Relaxed structures from a DFT study of interstitial O at the Ga core of the 30° Shockley partial in GaAs (F-43m)

They can include metastable forms and reference structures, such as a clean host or a free molecule. Learned potentials proposed many of the starting structures, and made any amorphous part.

The defect in the perfect supercell (As288Ga288O), relaxed in r2SCAN:
577
Lattice="20.8284 -19.6372 0 20.8284 19.6372 0 0 0 16.0337" pbc="T T T"
As 20.825 -17.187 0
Ga 23.14 -16.366 0
As 16.199 -13.913 0
As 23.141 -13.911 0
Ga 18.513 -13.094 0
Ga 25.456 -13.092 -0.001
As 11.573 -10.636 0.001
As 18.514 -10.639 0
As 25.457 -10.637 -0.001
Ga 13.887 -9.819 0
Ga 20.827 -9.82 -0.001
Ga 27.772 -9.818 -0.001
As 13.887 -7.364 0.001
As 20.827 -7.366 -0.001
As 27.778 -7.364 -0.001
Ga 9.261 -6.544 0.001
Ga 16.2 -6.546 -0.001
As 9.258 -4.09 0.001
As 16.199 -4.091 -0.001
Ga 4.629 -3.272 0.001
Ga 11.572 -3.272 0
Ga 18.513 -3.274 -0.002
As 4.628 -0.818 0
As 11.571 -0.817 -0.001
As 18.514 -0.819 -0.001
As 39.337 -0.828 0
Ga 6.942 0 0
Ga 13.885 0.001 -0.001
Ga 20.828 -0.001 -0.002
As 6.941 2.454 -0.001
As 13.886 2.456 -0.001
As 20.829 2.453 0.001
Ga 9.256 3.271 -0.001
Ga 16.2 3.275 0
Ga 23.143 3.273 -0.001
Ga 37.026 3.269 -0.001
As 16.2 5.731 0.001
As 23.144 5.727 0.003
As 30.085 5.732 -0.001
Ga 18.517 6.544 0.006
Ga 25.458 6.547 0.001
Ga 32.4 6.546 -0.001
As 18.52 8.998 0.012
As 25.46 9.002 0.004
Ga 13.892 9.749 0.002
Ga 20.835 9.82 0.01
Ga 27.773 9.822 0.002
As 20.839 12.274 0.012
As 27.776 12.275 0.003
Ga 23.151 13.092 0.004
As 23.144 15.547 0.003
Ga 18.489 16.352 0.001
Ga 20.823 19.631 0.001
Ga 16.377 13.056 0.143
As 14.132 12.156 0.399
Ga 19.668 -16.368 2.004
As 19.67 -13.913 2.004
As 26.614 -13.909 2.004
Ga 15.042 -13.093 2.003
Ga 21.984 -13.093 2.004
As 15.043 -10.638 2.004
As 21.985 -10.639 2.003
As 28.931 -10.638 2.003
Ga 10.416 -9.817 2.005
Ga 17.356 -9.82 2.003
Ga 24.298 -9.819 2.002
As 10.416 -7.363 2.005
As 17.356 -7.365 2.003
As 24.299 -7.365 2.001
As 31.255 -7.367 2.003
Ga 12.73 -6.545 2.004
Ga 19.669 -6.547 2.002
Ga 26.613 -6.546 1.999
As 5.787 -4.088 2.006
As 12.728 -4.091 2.004
As 19.669 -4.092 2.002
As 26.611 -4.091 1.996
As 33.56 -4.123 1.966
Ga 8.101 -3.271 2.005
Ga 15.042 -3.273 2.003
Ga 21.983 -3.273 2
Ga 28.926 -3.272 1.993
Ga 35.87 -3.294 1.999
As 1.159 -0.816 2.006
As 8.101 -0.817 2.004
As 15.042 -0.818 2.003
As 21.984 -0.819 2.002
As 28.927 -0.817 1.995
As 35.868 -0.834 1.999
Ga 3.472 0.002 2.005
Ga 10.415 0.001 2.004
Ga 17.356 0 2.002
Ga 24.298 0 2
Ga 31.242 0.001 1.989
Ga 38.18 -0.008 2.003
As 38.183 2.448 2.003
As 3.471 2.456 2.004
As 10.415 2.456 2.003
As 17.357 2.454 2.004
As 24.299 2.455 2.003
As 31.241 2.456 1.997
Ga 5.785 3.273 2.004
Ga 12.729 3.276 2.003
Ga 19.672 3.271 2.005
Ga 26.613 3.275 2
Ga 33.556 3.27 2
As 12.731 5.732 2.003
As 19.674 5.725 2.01
As 26.614 5.729 2.004
As 33.557 5.726 2.003
Ga 8.1 6.545 2.004
Ga 15.052 6.536 2.017
Ga 21.988 6.545 2.008
Ga 28.928 6.55 2.003
As 15.061 8.992 2.03
As 21.991 9 2.012
As 28.929 9.004 2.005
Ga 10.417 9.818 2.006
Ga 17.387 9.802 2.035
Ga 24.305 9.821 2.009
As 24.308 12.275 2.01
Ga 26.62 13.095 2.006
As 19.676 15.548 2.007
Ga 21.988 16.369 2.007
As 17.49 12.251 2.128
Ga 19.766 13.098 2.06
Ga 33.572 -6.575 2.176
As 20.827 -17.184 4.009
Ga 23.141 -16.365 4.008
As 16.199 -13.912 4.008
As 23.142 -13.91 4.008
Ga 18.513 -13.094 4.008
Ga 25.456 -13.092 4.008
As 11.572 -10.636 4.008
As 18.513 -10.639 4.007
As 25.456 -10.637 4.006
Ga 13.886 -9.819 4.008
Ga 20.827 -9.82 4.007
Ga 27.77 -9.819 4.005
As 13.886 -7.364 4.008
As 20.826 -7.365 4.006
As 27.769 -7.364 4.004
Ga 9.261 -6.544 4.01
Ga 16.199 -6.546 4.007
Ga 23.139 -6.546 4.003
Ga 30.083 -6.546 3.999
As 9.258 -4.09 4.009
As 16.198 -4.092 4.007
As 23.139 -4.092 4.003
As 30.086 -4.091 3.994
As 37.032 -4.094 4.012
Ga 4.632 -3.269 4.011
Ga 11.572 -3.272 4.008
Ga 18.511 -3.274 4.005
Ga 25.453 -3.272 3.999
Ga 32.405 -3.281 3.966
As 4.63 -0.816 4.009
As 11.571 -0.818 4.008
As 18.513 -0.819 4.006
As 25.454 -0.818 4.002
As 32.399 -0.823 3.991
As 39.342 -0.821 4.009
Ga -0.001 -0.001 4.01
Ga 6.944 0.002 4.009
Ga 13.885 0 4.007
Ga 20.826 -0.001 4.006
Ga 27.768 0.002 3.998
Ga 34.714 -0.007 4
As 34.713 2.449 4.004
As 6.943 2.456 4.008
As 13.886 2.455 4.008
As 20.828 2.453 4.009
As 27.77 2.457 4.003
Ga 9.258 3.274 4.008
Ga 16.202 3.266 4.011
Ga 23.142 3.273 4.007
Ga 30.084 3.276 3.999
Ga 37.027 3.27 4.007
As 9.258 5.728 4.008
As 16.207 5.718 4.019
As 23.144 5.728 4.011
As 30.085 5.731 4.005
Ga 11.573 6.545 4.009
Ga 18.524 6.533 4.022
Ga 25.458 6.548 4.008
Ga 32.4 6.546 4.006
As 11.575 9 4.01
As 18.532 8.984 4.037
As 25.46 9.002 4.012
Ga 13.893 9.804 4.038
Ga 20.845 9.814 4.024
Ga 27.773 9.824 4.008
As 27.775 12.278 4.011
Ga 23.183 13.094 4.033
As 23.148 15.548 4.012
Ga 18.519 16.361 4.013
As 13.918 12.255 4.132
As 20.886 12.268 4.057
Ga 16.23 13.091 4.064
Ga 19.67 -16.366 6.012
As 19.67 -13.911 6.012
As 26.614 -13.909 6.012
Ga 15.042 -13.092 6.011
Ga 21.984 -13.092 6.012
As 15.043 -10.638 6.012
As 21.984 -10.638 6.011
As 28.928 -10.636 6.01
Ga 10.416 -9.817 6.012
Ga 17.356 -9.82 6.011
Ga 24.297 -9.819 6.009
As 10.417 -7.362 6.014
As 17.355 -7.365 6.011
As 24.294 -7.364 6.008
As 31.24 -7.36 6.009
Ga 12.73 -6.545 6.013
Ga 19.667 -6.547 6.009
Ga 26.607 -6.544 6.004
As 5.789 -4.089 6.016
As 12.729 -4.091 6.012
As 19.667 -4.092 6.009
As 26.61 -4.09 6.002
As 33.552 -4.085 5.988
Ga 8.102 -3.271 6.014
Ga 15.042 -3.273 6.011
Ga 21.98 -3.273 6.006
Ga 28.924 -3.271 5.996
Ga 35.87 -3.275 6.012
As 1.158 -0.818 6.014
As 8.101 -0.817 6.013
As 15.042 -0.819 6.012
As 21.982 -0.819 6.009
As 28.925 -0.816 6.001
As 35.869 -0.82 6.01
Ga 3.472 0.001 6.013
Ga 10.415 0 6.013
Ga 17.357 -0.004 6.012
Ga 24.295 0.001 6.005
Ga 31.239 0.002 5.992
Ga 38.184 -0.002 6.012
As 17.36 2.449 6.015
As 3.471 2.455 6.013
As 10.414 2.455 6.012
As 24.298 2.456 6.01
As 31.24 2.458 6.001
As 38.184 2.453 6.012
Ga 5.785 3.273 6.012
Ga 12.729 3.271 6.013
Ga 19.674 3.266 6.017
Ga 26.611 3.276 6.006
Ga 33.556 3.272 6.007
As 12.731 5.726 6.014
As 19.679 5.719 6.025
As 26.614 5.731 6.011
As 33.557 5.727 6.01
Ga 8.1 6.547 6.011
Ga 15.048 6.534 6.023
Ga 21.992 6.542 6.02
Ga 28.926 6.555 6.005
As 15.055 8.986 6.032
As 21.996 8.995 6.027
As 28.929 9.007 6.011
Ga 10.414 9.822 6.012
Ga 17.367 9.813 6.033
Ga 24.309 9.818 6.021
As 24.324 12.272 6.035
Ga 19.692 13.092 6.038
Ga 26.631 13.094 6.023
As 19.675 15.545 6.02
Ga 21.989 16.365 6.017
Ga 33.552 -6.536 6.069
As 17.381 12.268 6.06
As 20.827 -17.184 8.017
Ga 23.141 -16.365 8.017
As 16.199 -13.91 8.016
As 23.141 -13.911 8.016
Ga 18.513 -13.092 8.016
Ga 25.455 -13.092 8.015
As 11.573 -10.635 8.016
As 18.513 -10.638 8.016
As 25.453 -10.637 8.014
Ga 13.887 -9.818 8.016
Ga 20.826 -9.82 8.015
Ga 27.766 -9.817 8.012
As 13.887 -7.364 8.017
As 20.822 -7.365 8.013
As 27.76 -7.362 8.009
Ga 9.265 -6.545 8.021
Ga 16.201 -6.546 8.016
Ga 23.133 -6.545 8.009
Ga 30.071 -6.54 8.004
As 9.259 -4.09 8.018
As 16.199 -4.092 8.016
As 23.134 -4.091 8.009
As 30.077 -4.085 8
As 37.027 -4.091 8.02
Ga 4.63 -3.272 8.02
Ga 11.572 -3.273 8.017
Ga 18.513 -3.275 8.015
Ga 25.446 -3.27 8.002
Ga 32.391 -3.259 7.982
As 4.628 -0.818 8.018
As 11.572 -0.819 8.017
As 18.514 -0.822 8.016
As 25.45 -0.815 8.008
As 32.391 -0.805 7.999
As 39.341 -0.819 8.018
Ga -0.001 -0.001 8.018
Ga 6.943 0 8.017
Ga 13.886 -0.002 8.016
Ga 20.828 -0.003 8.016
Ga 27.763 0.006 8.002
Ga 34.71 0.003 8.011
As 6.942 2.455 8.017
As 13.887 2.452 8.017
As 20.831 2.45 8.02
As 27.767 2.461 8.008
As 34.712 2.457 8.013
Ga 9.257 3.273 8.016
Ga 16.202 3.265 8.02
Ga 23.144 3.271 8.017
Ga 30.076 3.294 7.995
Ga 37.027 3.272 8.016
As 9.257 5.728 8.016
As 16.206 5.718 8.024
As 23.147 5.725 8.022
As 30.082 5.743 8.008
Ga 11.571 6.545 8.016
Ga 18.519 6.541 8.026
Ga 25.46 6.546 8.019
Ga 32.401 6.548 8.014
As 11.571 9.001 8.015
As 18.522 8.996 8.035
As 25.463 8.999 8.024
Ga 13.886 9.816 8.026
Ga 20.835 9.817 8.029
Ga 27.776 9.82 8.02
As 13.895 12.272 8.031
As 20.84 12.271 8.041
As 27.782 12.274 8.026
Ga 23.152 13.092 8.03
As 23.145 15.546 8.022
Ga 18.514 16.363 8.022
Ga 16.209 13.093 8.052
Ga 19.669 -16.366 10.021
As 19.67 -13.911 10.021
As 26.612 -13.91 10.02
Ga 15.044 -13.09 10.02
Ga 21.983 -13.093 10.02
As 15.044 -10.636 10.021
As 21.983 -10.638 10.02
As 28.923 -10.636 10.016
Ga 10.418 -9.818 10.022
Ga 17.358 -9.818 10.021
Ga 24.296 -9.819 10.018
Ga 31.234 -9.813 10.011
As 10.42 -7.364 10.024
As 17.357 -7.364 10.021
As 24.285 -7.365 10.013
As 31.229 -7.357 10.006
Ga 12.732 -6.546 10.022
Ga 19.671 -6.546 10.02
Ga 26.592 -6.541 10.005
Ga 33.543 -6.535 9.987
As 5.787 -4.09 10.024
As 12.729 -4.091 10.021
As 19.669 -4.092 10.02
As 26.596 -4.087 10.005
As 33.539 -4.074 9.984
Ga 8.101 -3.273 10.023
Ga 15.043 -3.274 10.021
Ga 21.983 -3.274 10.018
Ga 28.904 -3.263 9.995
Ga 35.858 -3.27 10.016
As 1.155 -0.819 10.023
As 8.1 -0.818 10.021
As 15.043 -0.82 10.021
As 21.985 -0.82 10.02
As 28.918 -0.807 10.004
As 35.866 -0.816 10.017
Ga 3.47 -0.001 10.022
Ga 10.414 -0.001 10.021
Ga 17.358 -0.004 10.021
Ga 24.298 0 10.017
Ga 38.182 -0.002 10.021
Ga 31.217 0.053 9.976
As 17.36 2.449 10.023
As 3.47 2.454 10.021
As 10.414 2.454 10.02
As 24.301 2.454 10.021
As 31.23 2.494 9.999
As 38.184 2.454 10.021
Ga 5.784 3.272 10.02
Ga 12.728 3.27 10.02
Ga 19.673 3.269 10.024
Ga 26.614 3.274 10.017
Ga 33.557 3.278 10.017
As 12.729 5.724 10.019
As 19.676 5.724 10.029
As 26.616 5.728 10.022
As 33.558 5.731 10.019
Ga 8.097 6.546 10.019
Ga 15.045 6.539 10.024
Ga 21.989 6.544 10.026
Ga 28.929 6.549 10.02
As 15.047 8.993 10.025
As 21.991 8.998 10.031
As 28.931 9.002 10.023
Ga 17.36 9.818 10.036
Ga 24.304 9.819 10.027
As 24.307 12.273 10.032
Ga 19.673 13.09 10.04
Ga 26.619 13.093 10.027
As 19.669 15.544 10.027
Ga 21.984 16.363 10.025
As 17.358 12.272 10.06
Ga 32.334 -3.151 11.914
As 20.826 -17.185 12.025
Ga 23.14 -16.366 12.025
As 16.201 -13.908 12.025
As 23.14 -13.911 12.024
Ga 18.514 -13.091 12.025
Ga 25.454 -13.092 12.024
As 11.574 -10.636 12.026
As 18.514 -10.637 12.025
As 25.453 -10.637 12.023
Ga 13.887 -9.819 12.026
Ga 20.828 -9.819 12.025
Ga 27.766 -9.816 12.02
As 13.888 -7.364 12.026
As 20.827 -7.365 12.025
As 27.741 -7.361 12.007
Ga 9.262 -6.545 12.027
Ga 16.201 -6.546 12.025
Ga 23.14 -6.546 12.024
Ga 30.041 -6.535 11.992
As 9.258 -4.091 12.026
As 16.2 -4.092 12.025
As 23.139 -4.092 12.022
As 30.061 -4.074 11.991
As 37.018 -4.091 12.022
Ga 4.627 -3.273 12.028
Ga 11.572 -3.273 12.025
Ga 18.514 -3.274 12.024
Ga 25.451 -3.272 12.018
As 4.627 -0.819 12.026
As 11.571 -0.819 12.025
As 18.514 -0.82 12.026
As 25.455 -0.818 12.021
As 39.337 -0.821 12.027
As 32.371 -0.728 11.973
Ga 6.941 -0.001 12.025
Ga 13.885 -0.001 12.025
Ga 20.828 -0.002 12.024
Ga 27.768 0.004 12.016
Ga 34.714 0.004 12.023
As 6.941 2.454 12.025
As 13.886 2.453 12.024
As 20.83 2.453 12.027
As 27.77 2.458 12.021
As 34.715 2.459 12.023
Ga 9.255 3.271 12.024
Ga 16.201 3.267 12.025
Ga 23.144 3.272 12.025
Ga 30.083 3.28 12.021
Ga 37.028 3.275 12.025
As 9.253 5.725 12.023
As 16.204 5.721 12.026
As 23.145 5.726 12.03
As 30.085 5.733 12.025
Ga 11.568 6.539 12.021
Ga 18.517 6.543 12.032
Ga 25.459 6.546 12.027
Ga 32.401 6.547 12.025
As 11.562 8.993 12.012
As 18.518 8.997 12.038
As 25.461 9 12.03
Ga 13.87 9.813 12.014
Ga 20.832 9.817 12.034
Ga 27.774 9.82 12.027
As 13.87 12.264 11.958
As 20.832 12.271 12.042
As 27.777 12.274 12.029
Ga 23.146 13.092 12.035
As 23.141 15.546 12.03
Ga 18.507 16.361 12.031
Ga 20.824 19.634 12.026
Ga 16.178 13.098 12.057
Ga 33.374 -6.363 13.72
As 33.467 -3.942 13.88
Ga 19.668 -16.367 14.03
As 19.67 -13.912 14.029
As 26.611 -13.911 14.028
Ga 15.043 -13.092 14.03
Ga 21.984 -13.093 14.029
As 15.044 -10.637 14.03
As 21.985 -10.638 14.029
As 28.923 -10.638 14.025
Ga 10.416 -9.818 14.03
Ga 17.357 -9.819 14.03
Ga 24.299 -9.819 14.029
As 10.418 -7.363 14.031
As 17.357 -7.365 14.03
As 24.299 -7.364 14.029
As 31.183 -7.369 13.992
Ga 12.731 -6.545 14.03
Ga 19.67 -6.547 14.029
Ga 26.613 -6.544 14.029
As 5.787 -4.09 14.031
As 12.729 -4.091 14.03
As 19.67 -4.092 14.028
As 26.609 -4.09 14.022
Ga 8.101 -3.272 14.03
Ga 15.043 -3.273 14.029
Ga 21.983 -3.274 14.027
Ga 28.922 -3.268 14.01
Ga 35.831 -3.305 14.017
As 1.154 -0.821 14.03
As 8.1 -0.818 14.029
As 15.043 -0.818 14.029
As 21.985 -0.819 14.028
As 28.925 -0.814 14.02
As 35.867 -0.837 14.028
Ga 3.468 -0.001 14.03
Ga 10.414 0 14.029
Ga 17.357 -0.001 14.029
Ga 24.299 0 14.026
Ga 31.238 0.008 14.023
Ga 38.176 -0.006 14.03
As 3.469 2.453 14.029
As 10.414 2.454 14.028
As 17.358 2.454 14.031
As 24.3 2.454 14.029
As 31.239 2.462 14.027
As 38.183 2.451 14.029
Ga 5.783 3.271 14.029
Ga 12.728 3.272 14.028
Ga 19.672 3.271 14.031
Ga 26.614 3.274 14.027
Ga 33.557 3.273 14.028
As 12.727 5.726 14.027
As 19.674 5.726 14.035
As 26.615 5.729 14.031
As 33.557 5.728 14.029
Ga 8.096 6.544 14.027
Ga 15.043 6.542 14.025
Ga 21.988 6.545 14.034
Ga 28.928 6.55 14.029
As 15.045 8.997 14.015
As 21.989 9 14.038
As 28.93 9.003 14.031
Ga 10.409 9.814 14.011
Ga 17.362 9.817 14.043
Ga 24.303 9.819 14.034
As 24.308 12.273 14.035
Ga 19.666 13.088 14.042
Ga 26.62 13.093 14.032
As 19.665 15.543 14.036
Ga 21.981 16.362 14.034
As 17.348 12.268 14.064
O 34.401 -6.356 15.211
Ga 23.14 -6.546 16.032
Ga 30.094 -6.535 16.028
As 23.14 -4.092 16.03
As 30.078 -4.086 16.017
As 37.01 -4.131 16.031
Ga 25.454 -3.272 16.027
Ga 32.397 -3.291 15.984
As 25.455 -0.818 16.029
As 32.397 -0.828 16.024
Ga 27.769 0.001 16.026
Ga 34.711 -0.008 16.027
As 34.713 2.448 16.031
As 27.77 2.456 16.03
Ga 30.083 3.279 16.03
As 9.254 5.725 16.032
Ga 11.567 6.543 16.029
As 11.561 8.999 16.025
